| Compound | Case | Functional | Remark | Core-level Zn 2p3/2 binding energy (from the vacuum level of the adsorbate-free surface, calibrated to one measured line) [eV] |
|---|---|---|---|---|
| amorphous InGaZnO4 with 6.9 OH per nm² | surface Zn atom (bonded to 4 O; 1.9 Å below the adsorbate-free surface's top heavy atom) beside reacted SiCl4 (split into Cl3Si (on O) and Cl (on Ga)), coverage 0.86 per nm² | PBEsol ΔSCF on r2SCAN+rVV10 geometries | its lab check passed, but had no case like this; one small patch, and a learned potential made the glass; the surface is metastable, as it has a lower form; its calibration, in a metal, may not carry over; other products may be lower | 1026.01 |
| hydroxylated wurtzite ZnO(0001) surface with 5.6 OH per nm² in bridge sites | surface Zn atom (bonded to 3 O, and to Br of the adsorbate; 1.4 Å below the adsorbate-free surface's top heavy atom; one of 2 alike) beside reacted HBr (split into Br (on Zn) and H (on O)), coverage 0.92 per nm² | HSE06 ΔSCF on r2SCAN+rVV10 geometries | its lab check passed, but had no case like this; the slab has an unscreened polarization field; the slab's own field lowers the top's lines by roughly 0.2 eV against the substrate's; its calibration, in a metal, may not carry over; other products may be lower | 1024.62 |